First-principles data

Crystal	Symmetry	Case	experiment	Method	Remark	Result
Pb2HfTiS6	Amm2	-	-	PET-OMat-S (machine-learned potential)	-	lowest optical phonon at the zone centre (negative if imaginary) -29.25 cm⁻¹
hexagonal delafossite ScCuO2	-	+1.2% (10-10) biaxial strain	-	PET-OMat-S+D3(BJ) (machine-learned potential)	-	lowest optical phonon at the zone centre (negative if imaginary) 34.78 cm⁻¹
Pt4Pd3NiSi8	Pm	+3% (001) biaxial strain	-	PBEsol	doubtful	energy relative to the unstrained cell 22.11 meV/atom
Be2RuPt	P4/mmm	-	-	PBEsol	-	volume 10.8 Å³/atom
MgZn2O3	Cm	Cm atomic arrangement with 50% mixed pairs	-	SevenNet-l3i5+D3(BJ) (machine-learned potential)	-	energy relative to the Cm order with 44% unlike pairs -0.419 meV/atom
AgCuHgI4	P222	-	-	PBE	-	hole mass (harmonic mean over directions) 0.541 m_e; shear modulus (Hill average) 6.86 GPa; Young's modulus (Hill average) 17.84 GPa; longitudinal speed of sound in a polycrystal 2.084 km/s; transverse speed of sound in a polycrystal 1.112 km/s
Ti3VS8	P2/m	-	-	PBE+D3(BJ)	-	mean distance from the Ti site to its 6 nearest neighbours 2.402 Å
NaTiSSe	Pmm2	-	-	r²SCAN	-	density of states within about 0.2 eV of the Fermi level 0.294 states/eV per atom; mean Fermi velocity 0.890 10⁵ m/s; spin polarisation near the Fermi level 99.29 %; largest spin moment on one atom 0.919 μB
Co3NiSi8	R-3m	-	-	PBE	-	lattice constant a 3.794 Å; lattice constant c 37.26 Å; density 4.936 g/cm³; mean distance to the nearest neighbour 2.303 Å; shortest distance from Co to its first shell of neighbours 2.280 Å; longest distance from Co to its first shell of neighbours 2.338 Å
PbSi3C2Ge2	Cmm2	under uniaxial strain of -1% in the [001] direction	-	GFN1-xTB (tight binding)	-	density of states within about 0.2 eV of the Fermi level 0.257 states/eV per atom; energy relative to the unstrained cell 0.694 meV/atom; uniaxial stress, positive in tension -1.098 GPa
Ta2MoSi6	C222	-	-	PET-OMAD-S (machine-learned potential)	-	shear modulus (Hill average) 125.3 GPa; Young's modulus (Hill average) 306.4 GPa
In3PAs2	I-4m2	-	-	PBEsol	-	bulk modulus 59 GPa
ordered HgS0.5Se0.5	Cm	-	-	PET-OMat-S (machine-learned potential)	-	lowest optical phonon at the zone centre (negative if imaginary) 21.61 cm⁻¹
R8 Si	R-3	at 2.5 GPa	Si (diamond, Fd-3m) at ambient pressure: highest zone-centre phonon 519.5 cm⁻¹ (Raman)	PET-OMAD-S (machine-learned potential)	without LO-TO splitting	top optical phonon 509 cm-1
Ba2TiVS6	P-3m1	under uniaxial strain of +1.5% in the [11-20] direction	-	PET-OMAD-S (machine-learned potential)	-	energy relative to the unstrained cell 1.007 meV/atom; uniaxial stress, positive in tension 0.974 GPa
AgCo2Sn	Pmm2	-	-	MACE-MPA-0 (machine-learned potential)	-	energy of formation 0.24 eV/atom